With RPBE on r2SCAN geometries, we obtain for dissolved Os in HfN (Fm-3m) (rich limits set by the pure elements or spontaneous vacancies, ignoring other compounds) (remark: the same calculation in r2SCAN missed its lab check) an equilibrium Ea for Hf-vacancy-assisted diffusion from the ground-state site, Hf-rich of 3.14 eV, an activation energy for N-vacancy-mediated diffusion at equilibrium under Hf-rich conditions, referenced to the most stable site of 2.97 eV, an activation energy for Hf-vacancy-mediated diffusion at equilibrium under N-rich conditions, referenced to the most stable site of 2.37 eV and an equilibrium Ea for N-vacancy-assisted diffusion from the ground-state site, N-rich of 5.27 eV.